First-principles data

DD-PBE0 gives KTe in Pbam a theoretical smallest direct gap of 1.747 eV.

r²SCAN+D4 gives Li3H3As2 in Pm (remark: doubtful) an electron effective mass of 0.55 electron masses.

WC+U predicts that SnNiF6 in R-3, No. 148 (at a pressure of 10 GPa) has a magnetic moment of 0.25 μB per atom.

HSE12s gives AlCo2Mn in Fm-3m, No. 225 (biaxial ε∥ = +1.6%, (001) plane) (remark: doubtful; without LO-TO splitting) a highest zone-center phonon of 265 cm⁻¹.

MACE-MPA-0+D3(BJ) (machine-learned potential) predicts that Al4Se4BrClI2 in P1, No. 1 has a shear modulus (Hill average) of 8.53 GPa, a Young's modulus (Hill average) of 21.37 GPa and a Poisson's ratio (Hill average) of 0.253.

PET-MAD-S 1.6 (machine-learned potential) gives GaPt2Mg in P4/mmm, No. 123 a bulk modulus of 156 GPa.

HSE06 hybrid DFT gives Cs2SeCl4Br2 in I4/mmm, No. 139 a theoretical band gap of 2.88 eV.

HSE06 hybrid DFT predicts that Cd4MgSe3Te2 in R3m, No. 160 has a theoretical smallest direct gap of 1.193 eV and a hole mass (harmonic mean over directions) of 0.316 m_e.